Calculated properties

We ran LAK ΔSCF on r2SCAN geometries on an O atom (neighbours Ga at 1.80 Å (which has 4 O), In at 2.13 Å (6 O), In at 2.23 Å (5 O), Zn at 2.36 Å (4 O); 2.6 Å from the defect) at an O vacancy holding two H (charge 0; as two H on metals; the missing O was bonded to 2 In and 1 Zn; nearest metals In at 2.0 Å, Zn at 2.3 Å, In at 2.4 Å, Ga at 2.8 Å and Ga at 3.4 Å) in a-InGaZnO (In:Ga:Zn = 3:2:1) (remark: not checked against measurements; a learned potential made the glass) and found that its O 1s binding energy relative to the average for oxygen in the defect-free film is 0.04 eV.

When an O atom (neighbours Zn at 1.94 Å (which has 4 O), In at 2.10 Å (6 O), In at 2.13 Å (6 O), In at 2.32 Å (6 O)) in a-InGaZnO (In:Ga:Zn = 2:1:3) (pristine, quenched model 1) is calculated with HSE06 ΔSCF on r2SCAN geometries (remark: not checked against measurements; a learned potential made the glass), the O 1s binding energy relative to the average for oxygen in the defect-free film is -0.30 eV.